Computed values

Compound & Symmetry & Method & Result \\
\hline
orthorhombic BaBi2CaMg & Cmc2_1, #36 & r2SCAN & refractive index for light polarized along the a axis 3.283; refractive index nb (E ∥ b) 3.282; nc 3.268 \\
monoclinic BiCaLaO6Sr & Pc, #7 & r2SCAN & index of refraction (polarization at polar angle 16° from z, azimuth 0° from x) 2.020; refractive index nb (E ∥ b) 2.045; index of refraction (polarization at polar angle 74° from z, azimuth 180° from x) 2.055 \\
orthorhombic sodium tetrachlorogallate & P2_12_12_1, #19 & r²SCAN and r²SCAN+rVV10 & refractive index for light polarized along the a axis 1.646; refractive index nb (E ∥ b) 1.640; nc 1.635 \\
triclinic BGGSe & P1, #1 & r2SCAN & index of refraction (polarization at polar angle 48° from z, azimuth −119° from x) 2.525; index of refraction (polarization at polar angle 82° from z, azimuth 144° from x) 2.547; index of refraction (polarization at polar angle 43° from z, azimuth 46° from x) 2.637 \\